First-principles data

PBEsol predicts that Pd2Co3NiSn8 in P1 has a B_0 of 119 GPa. HSE06+D3(BJ) predicts that I substituting for Br in WCl3Br in C2/m (1 in 6) has a substitution energy of 0.38 eV.